Simulation summary

Within HSE06 at r²SCAN's lattice, a H–O defect pair (Hᵢ–Oᵢ) in 4H-SiC in P6₃mc (4H, q = -1, Cs symmetry) (remark: the structure may be metastable in r2SCAN) is found to have a length of the shortest H–Si bond at the defect center of 1.513 Å and a length of the defect's O-C bond of 1.396 Å. Within ωB97X-D3(BJ), gaseous TiCl2(NEtMe) (name: dichloro(ethylmethylamido)titanium) is found to have a centre-to-ligand Ti–Cl distance of 2.233 Å, a Ti–N distance of 1.853 Å, a Cl-Ti-Cl bond angle of 124 deg and a Cl-Ti-N bond angle of 118 deg. 4H-SiC (P63mc) doped with tin to 1.0×10²¹ cm⁻³ (2.08% of the carbon sites) (ordered neutral h-site dopants, 4 Si neighbors, undoped-host lattice (r2SCAN), site sym. 3m, w/o SOC) was studied in TASK on r²SCAN geometries (remark: not checked against measurements; another form is close in energy, and other methods may prefer it), where its relative conduction band velocity at EF assuming one electron per dopant (doped over undoped, with the dopant-array band-folding correction) equals 0.97, its unfolded conduction-band spectral weight at the Fermi level expected for one electron per dopant equals 92 %, its Sn-projected weight of the conduction band at the EF expected for one electron per dopant equals 3.8 % and its host CB weight on the substitution site before doping (at EF for one electron per dopant) equals 0.4 %. Within ωB97M-V//ωB97X-D3(BJ), the entrance-channel complex of the protolysis MoCl₄(g) + (CH₃)₃CNH₂(g) → Mo((CH₃)₃CNH)Cl₃(g) + HCl(g) (S = 1) (remark: not checked against measurements) is found to have a H − H(separated reactants) at 298 K of -110.8 kJ/mol. A full inhibitor layer of butanethiol (bound by BuSH → C4H9S* + H*, opening a bond of the surface) on Si₃N₄ (amorphous, 4.3 F and 4.3 NH per nm² of surface) (1.16 nm² supercell, coverage of 1.7 molecules/nm²) was studied in rev-vdW-DF2//r²SCAN+rVV10 (remark: r2SCAN+rVV10 missed its lab check on layers' densities and losses; one patch of a glass that a learned potential made; sensitive to the site; the slab has a lower form; this layer may not form), where its average ΔE of reaction per molecule equals -1.23 eV and its adsorption reaction energy of the weakest-bound molecule in the layer (negative = exothermic) equals -1.05 eV. Within HSE06 on r²SCAN+rVV10 geometries, a freestanding (100)-oriented tetragonal HfO₂ (P42/nmc) thin film with a thickness of 8 cation layers (indexed with a = 3.6 Å, b = 3.6 Å, c = 5.2 Å, coverage of 1 HF per 37 Å² on each surface) (remark: not checked against measurements; it may have no barrier to the lower form; only metastable) is found to have an E_surf (mean of both faces, relative to the crystal and free HF at 0 K) of 0.39 J/m2 and a relative energy (references: bulk monoclinic P21/c and free HF, 0 K) of 266.1 meV per cation. Within r²SCAN on HSE06 geometries, a C–F defect pair (C_Si–F_O) in α-quartz SiO₂ (charge 0, spin 1/2, about C1 symmetry, nucleus: O with 1 C at 1.34 Å and 1 Si at 1.60 Å, 1.34 Å from the atom with the most spin) (remark: in a test radical the isotropic part was over 25% off the all-electron value) is found to have an isotropic hyperfine parameter a for ¹⁷O of -49.6 MHz and an anisotropic ¹⁷O hyperfine coupling constant b (A∥ = a + 2b) of -15.5 MHz. Within ωB97M(2)//PBE0-D3(BJ), the gas-phase reaction GaMe2(OtBu) → GaMe(OtBu) + Me (remark: not checked against measurements) is found to have a bond dissociation energy at 298 K (as an enthalpy) of 314.7 kJ/mol. The reaction CH3* + H* → CH4(g) (recombinative desorption) at the two atoms of one dimer (In-CH3 and P-H) on otherwise clean mixed-dimer InP(001)-(2×4) surface (A = 2.77 nm² per surface cell) was studied in r²SCAN+rVV10, where its zero-point vibrational energy correction to the barrier height equals -0.09 eV and its change in zero-point energy on reaction to the separated products equals 0.04 eV. Within r²SCAN on r²SCAN+rVV10 geometries, a surface Si atom (bonded to H, 3 Co and 3 Si; level with the adsorbate-free surface's top heavy atom) beside reacted SiHMe3 (split into C3H9Si (on Co) and H (on Co and Si)) on pristine CoSi₂(111) terminated by a complete Si–Co–Si triple layer (coverage 0.91 × 10¹⁴ cm⁻²) (remark: other products may be lower) is found to have a Si Bader charge (ground state) of 0.89 e and an atoms-in-molecules (AIM) charge on Si with the core vacancy present and its charge counted of -0.18 e. gaseous In(NEtMe)2 (name: bis(ethylmethylamido)indium) was studied in B2GP-PLYP-D3(BJ)//ωB97X-D3(BJ) (remark: not checked against measurements; the ion is at best metastable), where its first adiabatic ionization energy equals 5.99 eV. The initial uptake of MoCl5 after the inhibitor bis(dimethylamino)dimethylsilane (100 Pa; a full layer wherever it stays) on bare Co(0001) surface relative to amorphous SiO₂ with 4.1 OH nm⁻² (precursor partial pressure 10 Pa) was studied in transition-state theory on rev-vdW-DF2//r²SCAN+rVV10 (no better than guessing on published processes) (remark: this method missed its lab check on sticking probabilities; first steps on ideal surfaces, not a film's selectivity; one patch of a glass that a learned potential made; the slab has a lower form; this approach missed its lab check on selectivity), where its log10 uptake rate on Co(0001) minus log10 uptake rate on SiO₂ at 250 °C equals 9.2. the gas-phase ion-pair formation e⁻ + SiEt2 → SiEt⁺ + C2H5⁻ + e⁻ was studied in PBE0-D3(BJ)//ωB97X-D3(BJ) (remark: not checked against measurements), where its thermodynamic threshold energy at 0 K equals 10.05 eV. Within HSE06 on r²SCAN geometries, an O atom (bonded to 1 In, 1 Ga and 1 Zn; 2.77 Å from the defect) at an O vacancy holding one H (charge +1; as H on metal; the missing O was bonded to 1 In and 2 Ga; nearest metals In at 1.9 Å, Ga at 2.4 Å, Ga at 2.7 Å, Zn at 3.2 Å and Zn at 3.3 Å) in amorphous In-Ga-Zn oxide (In:Ga:Zn = 2:1:1) (remark: such values missed their lab check; a learned potential made the glass) is found to have a C_Q (e²qQ/h) of ¹⁷O of 5.35 MHz. gaseous TiH2Cl2 (name: dichlorodihydridotitanium) was studied in ωB97M-V//ωB97X-D3(BJ) (remark: not checked against measurements), where its VIE equals 11.74 eV, its adiabatic IP (cation undergoes rearrangement) equals 7.83 eV, its vertical electron affinity (VEA) equals 1.99 eV, its AEA equals 2.43 eV and its anion vertical electron detachment energy (VEDE) equals 2.75 eV. Within LDA, wz-Al₀.₆₇Sc₀.₃₃N with O impurities on 6.25% of anion lattice sites, compensated by vacancies on 2.08% of cation lattice sites (cell and ions relaxed to zero stress, single Al₃₁Sc₁₆N₄₅O₃ SQS cell) (remark: the same calculation in r2SCAN+rVV10 missed its lab check) is found to have a piezoelectric coupling coefficient kt^2 of 24.7 %.